First-principles data

[r2SCAN] CsAuMgTe2 in Cmme, -3% biaxial strain in the (010) plane: strain-induced change in total energy = 6.034 meV per atom, direction-averaged in-plane stress σip (positive for tension) = -0.917 GPa
[MACE-MPA-0 (machine-learned potential)] PdSe2F in #20, +1% uniaxial deformation along [100]: strain-induced change in total energy = 0.152 meV per atom, longitudinal stress in uniaxial tension (+) or compression (−) = 0.239 GPa
[PBEsol] Al3PAs2 in I-4m2, -1% biaxial strain in the (001) plane: strain-induced change in total energy = 1.630 meV per atom, direction-averaged in-plane stress σip (positive for tension) = -1.181 GPa
[r2SCAN] In3AlAs2Sb2 in P3m1, +2% uniaxial strain along [0001], other dimensions held: strain-induced change in total energy = 4.018 meV per atom, longitudinal stress in uniaxial tension (+) or compression (−) = 2.099 GPa
[GFN1-xTB (tight binding)] Rh in #194, (0001) biaxial strain, ε = +2%: strain-induced change in total energy = 11.03 meV per atom, direction-averaged in-plane stress σip (positive for tension) = 4.768 GPa
[r2SCAN] Cd3Zn2STe4 in Cm, -1.2% biaxial strain in the (010) plane: strain-induced change in total energy = 2.252 meV per atom, direction-averaged in-plane stress σip (positive for tension) = -0.999 GPa
[PET-OMat-S (machine-learned potential)] TiTaCo2Si2 in #38, (010) biaxial strain, ε = -2.4%: strain-induced change in total energy = 3.780 meV per atom, direction-averaged in-plane stress σip (positive for tension) = -1.291 GPa
[LDA] cristobalite-type AlPO4 in I-4, -3% biaxial strain in the (001) plane, other dimensions held: strain-induced change in total energy = 4.119 meV per atom, direction-averaged in-plane stress σip (positive for tension) = -1.065 GPa
[r2SCAN+D3(BJ)-ATM] ordered CaSe0.8Te0.2 in #87, (001) biaxial strain, ε∥ = -3%, ε⊥ = 0: strain-induced change in total energy = 22.79 meV per atom, direction-averaged in-plane stress σip (positive for tension) = -4.916 GPa
[mBEEF] SrPb3S4 in #166, +0.5% uniaxial deformation along [1-100]: strain-induced change in total energy = 0.113 meV per atom, longitudinal stress in uniaxial tension (+) or compression (−) = 0.347 GPa
[PET-MAD-S 1.6 (machine-learned potential)] AlBN2 in #115, (110) biaxial strain, ε = +0.75%: strain-induced change in total energy = 1.368 meV per atom, direction-averaged in-plane stress σip (positive for tension) = 3.579 GPa
[r2SCAN] KAgF2 in #194, (11-20) biaxial strain, ε = -3%: strain-induced change in total energy = 5.345 meV per atom, direction-averaged in-plane stress σip (positive for tension) = -1.736 GPa
[optPBE-vdW] tetragonal BaPbO3 in I4/mcm, -2% biaxial strain in the (100) plane: strain-induced change in total energy = 8.106 meV per atom, direction-averaged in-plane stress σip (positive for tension) = -3.898 GPa
[r2SCAN] BeHg3S2Se2 in Fmm2, +2% biaxial strain in the (001) plane: strain-induced change in total energy = 3.398 meV per atom, direction-averaged in-plane stress σip (positive for tension) = 1.112 GPa
[GFN1-xTB (tight binding)] GeSi2 in #164, (0001) biaxial strain, ε = -3%: strain-induced change in total energy = 23.07 meV per atom, direction-averaged in-plane stress σip (positive for tension) = -5.616 GPa
[r2SCAN+D3(BJ)-ATM] ZnCdGa4O8 in #12, shear strain of +2.4% between the [001] and [010] directions: strain-induced change in total energy = 1.061 meV per atom, shearing stress = 1.317 GPa
[PET-OMat-S (machine-learned potential)] InGaAl2P2Sb2 in #3, (001) biaxial strain, ε = +2.4%: strain-induced change in total energy = 7.679 meV per atom, direction-averaged in-plane stress σip (positive for tension) = 1.877 GPa
[PBEsol+D3(BJ)] AuPS2 in #8, +2.4% [001] uniaxial strain, lateral dimensions fixed: strain-induced change in total energy = 2.614 meV per atom, longitudinal stress in uniaxial tension (+) or compression (−) = 1.863 GPa
[MS0] Mg3Cu2In in #123, (001) biaxial strain, ε = +1.5% (remark: doubtful: the k-mesh, or the interpolation on it, may be too coarse): strain-induced change in total energy = -0.464 meV per atom, direction-averaged in-plane stress σip (positive for tension) = -0.054 GPa
[PBEsol] calcite CaCO3 in R-3c, +0.75% biaxial strain in the (10-10) plane: strain-induced change in total energy = 0.312 meV per atom, direction-averaged in-plane stress σip (positive for tension) = 0.820 GPa
[PBEsol] SrAg2S2 in #141, -1% uniaxial deformation along [110]: strain-induced change in total energy = 0.244 meV per atom, longitudinal stress in uniaxial tension (+) or compression (−) = -0.342 GPa
[BEEF-vdW] open-framework Si (Si24) in Cmcm, +1.6% uniaxial strain along [010]: strain-induced change in total energy = 3.016 meV per atom, longitudinal stress in uniaxial tension (+) or compression (−) = 2.785 GPa
[PET-MAD-S 1.6 (machine-learned potential)] BeHF in #24, (100) biaxial strain, ε = -1%: strain-induced change in total energy = 0.449 meV per atom, direction-averaged in-plane stress σip (positive for tension) = -0.685 GPa
[PET-OMat-S (machine-learned potential)] 4H-SiC in #186, (0001) biaxial strain, ε = -2.4%: strain-induced change in total energy = 23.11 meV per atom, direction-averaged in-plane stress σip (positive for tension) = -15.34 GPa
[r2SCAN] SrSnO3 in #74, shear strain of +0.75% between the [010] and [100] directions: strain-induced change in total energy = 0.127 meV per atom, shearing stress = 0.413 GPa
[r2SCAN] HP3-SiS2, -4.5% [001] uniaxial strain, lateral dimensions fixed: strain-induced change in total energy = 8.465 meV per atom, longitudinal stress in uniaxial tension (+) or compression (−) = -2.636 GPa
[Stillinger-Weber (force field)] CdZnSSe in #160, -3% uniaxial deformation along [0001]: strain-induced change in total energy = 6.993 meV per atom, longitudinal stress in uniaxial tension (+) or compression (−) = -3.132 GPa
[SevenNet-0 (machine-learned potential)] A15 V3Ir in Pm-3n, +3% uniaxial strain along [001], other dimensions held: strain-induced change in total energy = 8.387 meV per atom, longitudinal stress in uniaxial tension (+) or compression (−) = 6.396 GPa
[MACE-MPA-0+D3(BJ) (machine-learned potential)] ordered AlP0.625Sb0.375 in #6, (010) biaxial strain, ε = +2.25%: strain-induced change in total energy = 9.842 meV per atom, direction-averaged in-plane stress σip (positive for tension) = 2.997 GPa
[HSE06] NaCl-type SnSe, -4.5% [111] uniaxial strain, lateral dimensions fixed: strain-induced change in total energy = 13.88 meV per atom, longitudinal stress in uniaxial tension (+) or compression (−) = -3.712 GPa
[PBEsol] CdInAsS in #160, +1.5% [0001] uniaxial strain, lateral dimensions fixed: strain-induced change in total energy = 1.230 meV per atom, longitudinal stress in uniaxial tension (+) or compression (−) = 1.455 GPa
[SG4] InGaAsSb in Pmm2, -4.5% uniaxial strain along [100]: strain-induced change in total energy = 12.13 meV per atom, longitudinal stress in uniaxial tension (+) or compression (−) = -3.084 GPa